| formula | case | method | remark | shortest distance from the molecule's H to the surface's Si [Å] | elevation of the precursor's Ta above the highest non-hydrogen atom of the undisturbed layer [Å] | sum of the Bader net atomic charges over the adsorbed molecule [e] |
|---|---|---|---|---|---|---|
| amorphous SiO₂ with a methylated surface, used as a model of SiOCH, having 2.8 Si-CH₃ and 1.4 OH per square nanometer | pentakis(dimethylamido)tantalum adsorbed on a full inhibitor layer of (dimethylamino)trimethylsilane (bound by SiMe3(NMe2) + H* → SiC3H9* + C2H7N; 0.7 per nm²), 1.45 nm² surface unit cell | r2SCAN+rVV10 | one patch of a glass that a learned potential made; the slab may have a lower form | 2.78 | 0.4 | 0.02 |